First-principles data

compound; functional; remark; ΔH_rxn(298 K) [eV]
balanced reaction 5 Mo(C₆H₆)₂ + 6 SiH₃Cl → Mo₅Si₃ + 10 C₆H₆ + 3 SiCl₂ + 9 H₂ (solid Mo₅Si₃, all other species gaseous); ωB97M-V with measured sublimation enthalpies and rev-vdW-DF2's formation energy of the solid; this method missed its lab check; -10.19
TiF₄(g) + 12 SiH₂I₂(g) → TiSi₂(s) + 6 SiI₄(g) + 4 SiH₃F(g) + 6 H₂(g); ωB97M(2) with measured sublimation enthalpies and rev-vdW-DF2's formation energy of the solid; the same calculation in ωB97M-V missed its lab check; -1.34
reaction MoO2I2(g) + 2 N2H4(g) → Mo(s) + 2 H2(g) + I2(g) + 2 N2(g) + 2 H2O(g); ωB97M(2) with measured sublimation enthalpies; the same calculation in ωB97M-V missed its lab check; -1.69